Computed values

N_O near the a-SiO2/a-InGaZnO4 interface (model 2), at a depth of 3.5 Å in amorphous InGaZnO4 from interface 1 / HISS (remark: one site in one model; one charge is only metastable; the defect moves or rebonds away from this site; includes a wider rearrangement of the stack; an unsure charge correction; the same calculation in HSE06 missed its lab check) / E_t − E_v (+6/+5), a-InGaZnO4 -1.29 eV